KBa3Bi4O12 (Pmm2)
functional: r²SCAN
cell volume per atom: 16.1 Å3/atom

Sc5MoN6 (C2/m)
functional: r²SCAN
cell volume per atom: 11.1 Å3/atom

Sc2MgZn3 (P4/mmm)
functional: r²SCAN
formation energy: -0.31 eV/atom

Ag2ZnSiTe3S (Cm)
functional: r²SCAN
highest principal lattice thermal conductivity (LTC) at room temperature from an r2SCAN phonon BTE calculation: 0.97 W/m·K

pyrite-type NiP2
functional: r²SCAN
bulk modulus B_0: 157 GPa

YS2 (Immm)
functional: r²SCAN
magnetic moment per atom: 0.00 Bohr magnetons per atom

Tl2SnO3 (Pnma)
functional: r²SCAN
cell volume per atom: 17.5 Å3/atom

In2Ga3P3S3 (Pmm2)
functional: HSE
formation energy: -0.57 eV/atom

Ba2SrTeO6(11-20) surface (R-3)
functional: r²SCAN
surface energy: 1.13 J m⁻²

SrCuMg14O16 (Pmmm)
functional: r²SCAN+U
density: 3.91 g cm⁻³
decomposition energy ΔE_d (compound minus competing phases): 105 meV per atom

Hf6ON2 (P-31m)
functional: r²SCAN
G: 110 GPa
Young's modulus: 277 GPa

CaTa2N4 (Ama2)
functional: r²SCANh
formation energy: -1.40 eV/atom